Simulation summary

Task: estimate the ωB97X-D3(BJ) result for gaseous Ga(CF3)2⁺ (singlet, cation of: bis(trifluoromethyl)gallium).
Answer: center–ligand internuclear distance R(Ga–C) 2.046 Å and angle subtended at Ga by two C atoms 180 degrees